Calculated properties

An F atom (bonded to 2 Hf of the surface) of reacted SiF4 (split into F3Si (on Hf and O) and F (on Hf)) on bare monoclinic-phase HfO2 (001) substrate (surface coverage 0.95 nm⁻²) was studied in r²SCAN ΔSCF on r²SCAN+rVV10 geometries (remark: not checked against measurements; the surface is metastable, as it has a lower form; other products may be lower), where its F 1s core-electron binding energy shift (ΔCEBE) relative to F bound to Si in an isolated SiF4 molecule equals -3.97 eV, its initial-state component of the F 1s binding energy shift with respect to F bound to Si in gaseous SiF4 equals -1.26 eV and its F 1s core-level shift minus its initial-state part, relative to F bonded to Si in gas-phase SiF4 equals -2.71 eV.
Within PBEsol ΔSCF on r²SCAN+rVV10 geometries, an F atom (bonded to 3 Ta of the surface) of reacted SiF4 (split into F3Si (on Ta) and F (on Ta)) on pristine tantalum (110) substrate (surface coverage 0.81 nm⁻²) (remark: not checked against measurements; other products may be lower) is found to have a ΔBE(F 1s) vs. F bonded to Si in SiF4(g) (adsorbate-free surface work function Φ added) of -4.20 eV.